Calculated properties

At the TM level, VOF2 (No. 9) shows a maximum local spin moment of 1.010 μ_B.
At the HSE06 hybrid DFT level, a neutral Al antisite on the Zr site (Al_Zr) in Zr2PtPdAl2 (No. 187) (pure-element reservoirs, 36-atom supercell) (remark: doubtful: it includes the strain energy of another functional's geometry) shows a formation energy of 0.58 eV.
At the GW (G₀W₀@r2SCAN) level, Sc on the Ga site (Sc_Ga) in rock salt GaN (1/16 substitution) shows a calculated widest DOS gap near the Fermi level EF of 1.605 eV and a calculated energy separation between the highest filled and lowest empty states of 1.605 eV. When undoped GaN (hexagonal) is measured, the band gap is 3.4 eV (298 K, direct, approximate).
At the HSE06 hybrid DFT level, BaSrPdAg3Ga4 (No. 24) shows a density of states within about 0.4 eV of the Fermi energy of 0.428 states/eV per atom.
At the r2SCAN+SOC level, Hg on the Zn site (Hg_Zn) (site 6 of 8) in Zn8S5Te3 (No. 156) (1/32 substitution) shows a substitution energy of 1.33 eV.
According to r2SCAN meta-GGA, Sc on the Ti site (Sc_Ti) in Ti2NbSi2 (No. 127) (1/12 substitution) has a density of states within about 0.4 eV of the Fermi energy of 0.519 states/eV per atom.
At the DFT (PBEsol) level, a (110)-oriented MnFeGa surface (No. 107) (3.7 Å thick film) shows a density of states within about 0.2 eV of the Fermi energy of 1.088 states/eV per atom, a DOS spin polarization near EF of -45.96 % and a maximum local spin moment of 3.086 μ_B.
At the HSE06 hybrid DFT level, the (100) surface of In4GaP4As (Imm2) (8.2 Å film) shows a calculated Eg (direct) of 1.788 eV.
According to mBEEF, a neutral Si-site vacancy (V_Si) in Y3PdZn3Si2 (No. 157) (27-site supercell) has a density of states within about 0.4 eV of the Fermi energy of 0.423 states/eV per atom.
At the DFT (PBEsol) level, a neutral Sc antisite on the Ru site (Sc_Ru) in ScRu2Ga2 (No. 127) (30-site supercell) shows a density of states within about 0.4 eV of the Fermi energy of 0.523 states/eV per atom.
According to WC, a (100)-oriented Ta4Mo3 surface (No. 12) (15.2 Å thick film) has a density of states within about 0.2 eV of the Fermi energy of 0.790 states/eV per atom.
At the PET-OMat-S+D3(BJ) (machine-learned potential) level, Cu2ZnBr4 (No. 111) shows a C44 of 18.83 GPa, an isotropic Poisson ratio (VRH) of 0.336, a polycrystalline longitudinal sound velocity of 3.049 km s⁻¹, an aggregate shear-wave velocity VS of 1.514 km s⁻¹ and a Debye characteristic temperature from elastic data of 174.5 K.